Simulation summary

NiZnFrF6 (space group Imma) by r²SCAN+U -> mean Bader charge (Fr) 0.96 e, mean Bader charge (Zn) 1.56 e, mean Bader charge (Ni) 1.75 e, mean Bader charge (F) -0.71 e
Rh2BaAsP (space group Cmcm) by r2SCAN -> mean Bader charge (Ba) 1.30 e, mean Bader charge (Rh) -0.22 e, mean Bader charge (As) -0.52 e, mean Bader charge (P) -0.35 e